Simulation summary

crystal, space group, case, theory, remark, highest Γ-point phonon frequency [cm-1]
cubic Laves phase NaAu2, -, -, MACE-MPA-0 (machine-learned potential), without LO-TO splitting, 175
molybdenum(IV) telluride, -, "isolated sheet, biaxially strained in plane by +0.5%", DFT-PBE, without LO-TO splitting, 280
Cs2IBr, R-3m, -, DFT-PBE, without LO-TO splitting, 68
trigonal InAlNSb, "P3m1, no. 156", -2% uniaxial strain parallel to [0001], DFT-PBE, without LO-TO splitting, 659